Q: What does optB88-vdW//r2SCAN+rVV10 give for the reaction O-H* + Ru(tmm)(CO)3 → O-Ru(CO)3(tmm·H)* (Ru(tmm)(CO)3 = tricarbonyl(trimethylenemethane)ruthenium) at a full inhibitor layer of acetic acid (bound by AcOH + OH* → C2H3O2* + H2O; 3.9 per nm²), less one molecule per cell, on amorphous Ta2O5 with 4.7 OH per nm² (1.27 nm² cell) (remark: not checked against measurements; one patch of a glass that a learned potential made; the slab has a lower form)?
A: The ETS − E(separated reactants) is -0.27 eV, the ETS − EIS, with the adsorbed state as initial state (IS) is 1.12 eV, the inhibitor-induced shift in transition-state energy (inhibited minus uninhibited surface, each at its best site) is -0.33 eV and the energy of the adsorbed products relative to the separated reactants is -1.03 eV.

Task: estimate the rev-vdW-DF2 result for C–H bond cleavage in chemisorbed CH, leaving C and H adatoms on Ru(10-15) (remark: this method missed its lab check).
Answer: forward barrier Ea,fwd, referenced to the adsorbed reactant 0.87 eV

Task: estimate the rev-vdW-DF2 result for the band of the N-C stretch of CH2 bonded to C and N (mixed with the rock of CH3 bonded to N; rock of CH3 bonded to C; the 2nd highest in wavenumber of 3 such; 2 modes per cell) at the reacting site after the step Hf(NEtMe)4 → Hf(NEtMe)3* + NEtMe* on Si3N4(0001) (β phase, clean surface) (1.5 nm² supercell) (remark: not checked against measurements; the product may have lower forms).
Answer: absolute IR intensity A per cell (E-field perpendicular to the surface) 51 km/mol

Q: What does LAK on r2SCAN geometries give for an O atom (bonded to 3 Ga; 3.59 Å from the defect) at interstitial H (charge -1; as a hydroxyl; nearest metals Zn at 2.3 Å, Ga at 2.4 Å, Ga at 2.4 Å, In at 2.8 Å and In at 2.9 Å) in amorphous In-Ga-Zn-O (In:Ga:Zn = 2:2:1) (remark: such values missed their lab check; a learned potential made the glass; it may ionize in a larger cell; metals trap two of the electrons, and in HSE06 such forms are almost never as stable as charge +1)?
A: The NQCC C_Q for ¹⁷O is 5.02 MHz.

Task: estimate the r2SCAN+rVV10 result for atomic Cl adsorbed on hydroxylated hexagonal La2O3(0001), with 10.0 OH per nm² (0.83 adsorbates per nm²) (remark: one of several forms of this termination; the surface is metastable, as it has a lower form).
Answer: shortest Cl_ads–La_surf bond distance 3.02 angstrom and length of the shortest O-H···Cl H-bond, measured from the surface H atom to the acceptor 2.30 angstrom

Task: estimate the PBE0-D3(BJ)/SMD//B3LYP-D4 result for the aqueous reaction that forms 2 mol of Sn(OH)4 from 1 mol each of H2O and Sn(OH)3(OSn(OH)3) (solutes in molecular (undissociated) form, 1 M in pure water, implicit solvation only) (remark: checked against only a few measurements).
Answer: change in Gibbs energy on reaction at 25 °C -11.3 kJ/mol

Q: What does DD-PBE0 on HSE06 geometries give for a P substitutional on Si complexed with a P substitutional on Si in alpha-quartz silica (charge +1, spin 1/2, about C1 symmetry, nucleus: P with 4 O at 1.56 to 1.93 Å, part of the defect and with the most spin) (remark: this charge is never the stable one)?
A: The integrated spin magnetization in the atom's Voronoi volume is 0.551 electrons.

Q: What does r2SCAN ΔSCF give for a Zn atom (with a share of the trapped electrons; neighbours O at 1.97, 1.97 and 2.17 Å; nearest metal Zn at 2.53 Å; 2.25 Å from the defect) at an O vacancy (charge 0; the missing O was bonded to 4 Zn; nearest metals Zn at 1.5 Å, Zn at 1.6 Å, Zn at 2.3 Å, Zn at 2.4 Å and Zn at 3.6 Å) in amorphous Ga-Zn oxide (Ga:Zn = 1:5) (remark: not checked against measurements; a learned potential made the glass)?
A: The Zn 2p XPS binding energy shift vs. the mean over Zn atoms in the defect-free film is 0.16 eV.